sodium copper mercury fluoride Na2CuHgF6 (P21/c)
functional: r2SCAN+U
magnitude of the Cu quadrupole coupling constant: 107 MHz
frequency of the uppermost Cu NQR line: 53.6 MHz

barium magnesium rhodium oxide Ba3MgRhO6 (R-3c)
functional: DFT-r2SCAN
magnitude of the Mg quadrupole coupling constant: 7.93 MHz
frequency of the uppermost Mg NQR line: 2.37 MHz
Vzz(Rh): -16.6 ×10²¹ V/m²
asymmetry parameter of the electric field gradient at Rh: 0.23
Vzz(O): 8.62 ×10²¹ V/m²
asymmetry parameter of the electric field gradient at O: 0.20

TlSe-type InGaSe2 (I4/mcm)
functional: r2SCAN+rVV10
magnitude of the Ga quadrupole coupling constant: 5.41 MHz
frequency of the uppermost Ga NQR line: 2.70 MHz
Vzz(Se): -15.9 ×10²¹ V/m²
asymmetry parameter of the electric field gradient at Se: 0.66

LaCo2Cu intermetallic (Pmmn)
functional: DFT-r2SCAN
magnitude of the Co quadrupole coupling constant: 61.4 MHz
frequency of the uppermost Co NQR line: 13.1 MHz
Vzz(Cu): 5.20 ×10²¹ V/m²
asymmetry parameter of the electric field gradient at Cu: 0.42
magnitude of the Cu quadrupole coupling constant: 27.7 MHz
frequency of the uppermost Cu NQR line: 14.2 MHz